DFT results

1. BN (space group Fmm2): rev-vdW-DF2 electron effective mass m* 0.47 mₑ
2. PbZrBa2O6 (space group Fm-3m, cubic), (111) biaxial strain, ε = +1.5%: DFT (PBEsol) electron effective mass m* 0.37 mₑ
3. BaK3Se2I (space group P4/mmm, tetragonal): DFT (PBEsol) electron effective mass m* 0.33 mₑ
4. Rb3BiSbCl9 (space group P3m1): RPBE electron effective mass m* 1.05 mₑ
5. cadmium pyroarsenate (space group C2/m, monoclinic), lattice fixed to that of Zn2As2O7: PBE+D3(BJ) electron effective mass m* 0.32 mₑ
6. wurtzstannite silver zinc tin sulfide: DFT (PBEsol) (remark: doubtful: the gap is so narrow that the bands may be inverted) electron effective mass m* 0.08 mₑ
7. LiZnP (space group F-43m), +2% biaxial strain in the (001) plane: mBJ (remark: doubtful: the result may have an error that comes from the set-up or the analysis) electron effective mass m* 0.36 mₑ
8. M'-YTaO4 (space group P2/c): GLLB-SC electron effective mass m* 2.24 mₑ
9. PbCsBrCl2 perovskite (space group P4/mmm, tetragonal): GLLB-SC electron effective mass m* 0.26 mₑ
10. InSc3N4 (space group R-3m, rhombohedral), (0001) biaxial strain, ε = -2%: LAK electron effective mass m* 0.45 mₑ
11. AgBi2S3Br (space group P21/m), -2.4% uniaxial strain along [100]: DFT (PBEsol) electron effective mass m* 0.34 mₑ
12. niobium(V) oxybromide (space group C2/m, monoclinic): r²SCAN+D3(BJ) electron effective mass m* 2.07 mₑ
13. BiCs3SbBr9 (space group P3m1, trigonal), sheared by +3.38% between the [11-20] and [1-100] axes: DFT (PBEsol) electron effective mass m* 0.36 mₑ
14. Sc4GeTe7 (space group P-3m1, trigonal): rev-vdW-DF2 electron effective mass m* 0.63 mₑ
15. BaPbSn2O6 (space group P4/mmm): DFT (PBE) electron effective mass m* 0.20 mₑ
16. Sn2Hf2SeS7 (space group P1, triclinic): GLLB-SC (remark: doubtful) electron effective mass m* 0.74 mₑ
17. MgSc2GeO6 (space group P21/c), at 15 GPa: DFT (PBEsol) electron effective mass m* 1.71 mₑ
18. In4GaP5 (space group Imm2): DFT (PBEsol) electron effective mass m* 0.06 mₑ
19. SnZrSr2O6 (space group I4/m, tetragonal), +2% equibiaxial strain in (110), other strain components zero: DFT (PBEsol) (remark: doubtful) electron effective mass m* 0.49 mₑ
20. AlB3N4 (space group Pm), +2% uniaxial strain along [100], other dimensions held: GFN1-xTB (tight binding) electron effective mass m* 0.58 mₑ
21. Zn2CdMg3Te6 (space group P3m1, trigonal): DFT (PBE) electron effective mass m* 0.11 mₑ
22. cubic perovskite BiAlO3: DFT (PBEsol) electron effective mass m* 0.19 mₑ
23. hafnium titanate (space group Pmmm, orthorhombic): DFT-LDA (remark: doubtful) electron effective mass m* 0.90 mₑ
24. MoWSSe3 (space group P3m1, trigonal), sheared by +4.5% between the [1-100] and [11-20] axes: DFT-LDA (remark: doubtful) electron effective mass m* 0.54 mₑ